Task: estimate the r2SCAN result for interstitial F in amorphous InGaZnO4 of low density (5.53 g/cm³) (charge -1, as a fluoride ion, with F bonded to Zn at 2.02 Å, In at 2.31 Å) (remark: a learned potential made the glass).
Answer: wavenumber of the highest harmonic normal mode of the defect in a frozen host 344 cm-1 and Bader charge on that F atom -0.81 e